Simulation summary

According to HISS, hexagonal CaZnSi in P$\bar{6}$m2 has a mean atomic volume of 21.8 A^3/atom.

According to MS-B86bl, cubic perovskite KCdF$_{3}$ (using the RbCdF$_{3}$ cell parameters) has a strong-absorption onset (α = 10 μm⁻¹) of 5.371 eV, a reflectivity at 589 nm of 3.741 %, a refractive index at 589 nm of 1.480, an extinction coefficient at 589 nm of 0.000, a refractive index at 193 nm of 1.667 and an extinction coefficient at 193 nm of 0.450. Measurements on unstrained KCdF3 (Pnma) find a refractive index of 1.46 (at 589 nm).

At the DD-r²SCANH+SOC level, hexagonal ScInS$_{2}$ in P6$_{3}$/mmc (biaxial ε$_{∥}$ = +1%, (10$\bar{1}$0) plane) shows a calculated smallest valence-to-conduction band gap at the same k-point of 2.391 eV.

At the optB88-vdW level, shandite-type Rh$_{3}$Pb$_{2}$S$_{2}$ ((0001) in-plane biaxial strain of +1.6%, no out-of-plane cell relaxation) shows a calculated electronic band gap of 0.00 eV.

At the DFT (r2SCAN) level, orthorhombic Y$_{2}$Cu$_{2}$Al in Cmmm shows an enthalpy of formation of -0.37 eV per atom.

At the evGW0@PBEsol level, SnGeO4 in Cmmm (-2.4% biaxial strain in the (100) plane) shows a calculated electronic band gap of 3.69 eV.

According to DFT (r2SCAN), cubic RhCu$_{7}$ in Fm$\bar{3}$m (biaxial ε$_{∥}$ = -2%, (001) plane) has a D$_{calc}$ of 9.735 g cm⁻³, an average nearest-neighbor distance of 2.506 Å, a min. Rh–1NN distance of 2.506 Å, a largest Rh–ligand distance in the first coordination shell of 2.569 Å and an out-of-plane strain normal to (001) of 2.851 %.

At the DFT-PBEsol level, orthorhombic Ag$_{3}$BrI$_{2}$ in Imm2 shows a polycrystalline transverse sound velocity of 0.996 km s⁻¹ and a Θ$_{D}$ (elastic) of 106.2 K.

According to rev-vdW-DF2, InCoI3 in C2/m (on the lattice of InMnI3) has a magnetic moment of 0.60 μ_B/atom.

At the hybrid DFT (HSE06) level, rhombohedral Sc$_{2}$AsSb in R$\bar{3}$m (biaxial ε$_{∥}$ = -0.75%, (10$\bar{1}$0) plane) shows a calculated electronic band gap of 0.00 eV.

At the HSE06+BSE level, monoclinic BaZrO$_{3}$ in P2$_{1}$/m shows a n$_{BSE}$(589 nm) of 1.885.

According to DFT-PBEsol, tetragonal Ca$_{2}$AgPd$_{3}$Al$_{4}$ in P$\bar{4}$m2 (using the Sr$_{2}$AgPd$_{3}$Al$_{4}$ cell parameters) has a calculated electronic band gap of 0.00 eV.